Calculated properties

ωB97M-V/C-PCM//B3LYP-D4 predicts that Ge–Ge bond oxidation by H2O2 in water (Ge(GeH3)(SiH3)(OH)-GeH3 cluster model of SiGe) (microsolvated by 3 additional waters, 1 mol/L etchant, concerted oxidation) (remark: this method missed its lab check; the change with temperature is unreliable; a lower path may exist; ωB97M-V's barriers for Ge and SiGe are far above those from measured etch rates) has a log₁₀(k_TST/s⁻¹) per bond (80 °C, [etchant] = 1 M) of -11.3.
DFT (PBEsol) predicts that antipolar orthorhombic (Pbca) HfO2 doped with 6.25 cat.% La, charge-compensated by oxygen vacancies on 1.56% of the O sites (epitaxially strained to the (001) plane of the polar phase at +2% biaxial strain, in its own lowest-energy orientation, single Hf30La2O63 SQS) (remark: not checked against measurements) has a short lattice constant of the pseudocubic cell of 4.948 angstrom, an intermediate pseudocubic lattice parameter of 5.145 angstrom and a longest pseudocubic axis of 5.364 angstrom.
DFT (r2SCAN) predicts that AlN:Li,V (8.33 and 8.33 cat%, respectively), layered hexagonal structure with the layers fixed flat (stress-free, Al40Li4V4N48 SQS supercell, one configuration) (remark: not checked against measurements; a structure has almost no gap, so the k-mesh may be too coarse) has an E − Ewz of 81.6 meV per formula unit.
hybrid DFT (HSE06) predicts that oxygen vacancy with incorporated hydrogen near the interface between amorphous ZrO2 and the amorphous Al2O3 beneath it (5.4 Å deep in a-ZrO2, measured from interface 1) (remark: one site in one model) has a total spin moment in charge state +1 of 0.00 Bohr magnetons, a closest-neighbor bond length of the H atom, to Zr, charge state +1 of 2.087 angstrom and a partial charge of the hydrogen atom from intrinsic atomic orbitals, charge state +1 of -0.31 e.
DFT (r2SCAN) gives an O atom (bonded to 2 In and 2 Ga; 3.10 Å from the defect) at interstitial H (charge -1; as a hydroxyl; nearest metals Ga at 2.4 Å, Ga at 2.4 Å, Ga at 2.5 Å, In at 2.6 Å and Ga at 3.1 Å) in amorphous In-Ga-O with In:Ga = 1:2 (remark: such values missed their lab check; a learned potential made the glass; metals trap two of the electrons, and in HSE06 such forms are almost never as stable as charge +1; includes a lasting rearrangement of the glass; the sign means little, as η is near 1) a ¹⁷O quadrupole coupling C_Q (eQV_zz/h) of -3.35 MHz and an EFG asymmetry parameter η of 0.99.
r²SCAN+rVV10 gives the band of the antisymmetric C-H stretch of CH3 bonded to N (the higher in wavenumber of 2 such; 3 modes per cell) at the reacting site after the step Ge-H* + Hf(NMe2)4 → Ge-Hf(NMe2)3* + HNMe2 on Ge(111) slab with a single H atom adsorbed on every top-layer atom (slab model with a cell area of 1.2 nm²) (remark: the product may have lower forms) a harmonic vibrational frequency (intensity-weighted average) of 3097 cm-1, an anharmonic wavenumber ν̃_anh (Morse approximation) of 2966 cm-1 and a harmonic wavenumber after deuteration (H → D) of 2291 cm-1.
r²SCAN+rVV10 gives polar orthorhombic Hf0.5Zr0.5O2 with Ce substituting for 6.25% of the cations (epitaxially strained to the (001) plane of the polar phase at +3% biaxial strain, in its own lowest-energy orientation, single Hf15Zr15Ce2O64 SQS) (remark: not checked against measurements) a calculated bandgap energy (counting any defect levels) of 2.3 eV.
hybrid DFT (HSE06) predicts that O vacancy close to the GaAs(110)/HfO2 interface (4.2 Å into the amorphous HfO2 from interface 1, the upper (110) face of GaAs against HfO2, at a site bonded to 4 Hf, Fermi level at the VBM of GaAs, against O2 molecules) (remark: one site in one model; includes a wider rearrangement of the stack; not checked against measurements) has an E_f (q = 0) of 6.21 eV and an E_f (q = -1) of 7.63 eV.